{"formula": "BiSn2Y6Te3", "sg": "C2/m, no. 12", "xc": "r²SCAN+rVV10", "orbital-resolved DOS at E_F for Y 4d (eV⁻¹ per Y atom)": 0.31, "orbital-resolved DOS at E_F for Sn 5s (eV⁻¹ per Sn atom)": 0.001, "orbital-resolved DOS at E_F for Sn 5p (eV⁻¹ per Sn atom)": 0.090, "orbital-resolved DOS at E_F for Bi 6s (eV⁻¹ per Bi atom)": 0.001, "orbital-resolved DOS at E_F for Bi 6p (eV⁻¹ per Bi atom)": 0.061, "orbital-resolved DOS at E_F for Te 5s (eV⁻¹ per Te atom)": 0.002}
{"formula": "Sn3PO4F3", "sg": "R3, no. 146", "xc": "DFT-r2SCAN", "occupation n_5s per Sn atom": 1.7, "centroid of the occupied Sn 5s PDOS (E_VBM = 0) [eV]": -3.10, "occupation n_5p per Sn atom": 1.0, "centroid of the occupied Sn 5p PDOS (E_VBM = 0) [eV]": -3.05, "occupation n_3p per P atom": 1.0, "centroid of the occupied P 3p PDOS (E_VBM = 0) [eV]": -5.69}
{"formula": "Ta2SrF11", "sg": "Ibam, no. 72", "xc": "DFT-r2SCAN", "transport spin polarization [%]": 100}
{"formula": "Sn2LaSe4", "sg": "Cmcm, no. 63", "xc": "r²SCAN+rVV10", "real part of the dielectric constant at a wavelength of 633 nm": 17, "ε″(633 nm)": 7.6}
{"formula": "FeRbS2", "sg": "Immm, no. 71", "xc": "r²SCAN+rVV10", "electron effective mass [mₑ]": 6.60}
{"formula": "Zn5Te4S", "sg": "Imm2, no. 44", "xc": "r²SCAN + SOC", "VB spin splitting [meV]": 1, "valence-band spin-splitting strength α_v [eV Å]": 0.18, "spin-orbit-induced spin splitting in the conduction band [meV]": 1, "CB spin-splitting coefficient α [eV Å]": 0.15}
{"formula": "TaCo2Te6", "sg": "C2/m, no. 12", "xc": "r²SCAN+rVV10", "shortest Co–Te bond length [Å]": 2.55, "shortest Ta–Te bond length [Å]": 2.76}
{"formula": "Pt4IrRh5", "sg": "P4/mmm, no. 123", "xc": "DFT-r2SCAN", "Rh-site μ_spin magnitude (incl. SOC) [μB]": 0.00, "Pt-site μ_spin magnitude (incl. SOC) [μB]": 0.00, "net μ_spin (SOC) [μB per formula unit]": 0.00}
{"formula": "Fe4La3CaO12", "sg": "Pm, no. 6", "xc": "r²SCAN+U", "shortest Fe–O bond length [Å]": 1.97, "shortest Ca–O bond length [Å]": 2.36, "shortest La–O bond length [Å]": 2.40}
{"formula": "Mn6LaAs4", "sg": "P-6m2, no. 187", "xc": "DFT-r2SCAN", "remark": "metallic, and in good metals electrons carry most of the heat", "Pugh ratio (K/G)": 1.52, "longitudinal acoustic velocity [km s⁻¹]": 4.53, "v_t [km s⁻¹]": 2.68, "mean sound velocity v_m [km s⁻¹]": 2.97, "Debye temperature θ_D [K]": 341, "minimum lattice thermal conductivity [W/mK]": 0.82}
{"formula": "VCuSrSe3", "sg": "P2_1/m, no. 11", "xc": "DFT-r2SCAN", "cell volume per atom [Å³ per atom]": 22.1}
{"formula": "CsSeO3F", "sg": "P2_1/c, no. 14", "xc": "DFT-HSE06", "calculated direct band gap [eV]": 5.81, "calculated energy gap including spin-orbit interaction [eV]": 5.81}